β-Ga2O3 (C2/m), interstitial C, charge +2, atom: Ga with 3 O at 1.81 to 1.85 Å and 1 C at 1.96 Å, 2.0 Å from the defect by PBEsol ΔSCF on r2SCAN geometries (remark: such values missed their lab check, which had only other elements) → Ga 2p binding energy shift with respect to the corresponding site in the pristine bulk 0.62 eV, Ga 2p binding energy minus its site-averaged value in the defect-free lattice 0.69 eV
HfO<sub>2</sub>/Ga-terminated GaAs(001), Ga atom (bonded to 2 O at 1.82 to 1.88 Å and 2 As at 2.39 to 2.42 Å; 0.8 Å into the GaAs from the interface) in a stack by PBEsol ΔSCF on HSE06 geometries (remark: atoms' shifts narrowly missed their lab check; one small model of the interface) → Ga 2p binding energy shift relative to the average inside the GaAs layer -0.03 eV, initial-state ΔBE(Ga 2p) vs. mean line in the GaAs interior -0.57 eV, final-state screening component of the Ga 2p XPS shift from the mean line in the bulk-like region of the GaAs 0.54 eV
a-In–Ga–Zn–O with cation ratio In:Ga:Zn = 1:3:2, nearest metal to an H on metal at an O vacancy holding two H (charge +2) by HSE06 ΔSCF on r2SCAN geometries (remark: not checked against measurements; a learned potential made the glass; without the cell's charged background, about 0.2 eV higher per unit of positive charge; some sites include a lasting rearrangement of the glass) → mean Ga 2p core-level binding-energy shift over 6 Ga sites (relative to the Ga mean in the defect-free film) 0.45 eV, lowest shift in Ga 2p core-electron binding energy (ΔCEBE) among 6 gallium sites, measured from the gallium mean in the defect-free film -0.21 eV, Ga 2p binding energy minus its mean over Ga atoms in the defect-free film, highest of 6 sites where the atom in question is Ga 0.90 eV
a-In–Ga–Zn–O with cation ratio In:Ga:Zn = 4:2:3, Ga atom (neighbours O at 1.89, 1.91, 1.93, 1.98 and 2.08 Å; nearest metal Zn at 2.85 Å; 3.33 Å from the defect) at interstitial H (charge +1; as a hydroxyl; nearest metals Ga at 2.4 Å, Zn at 2.5 Å, In at 2.5 Å, Zn at 2.7 Å and In at 2.7 Å) by r2SCAN ΔSCF (remark: not checked against measurements; a learned potential made the glass; without the cell's charged background, about 0.2 eV higher per unit of positive charge) → Ga 2p BE shift vs. mean Ga BE of the defect-free film 0.46 eV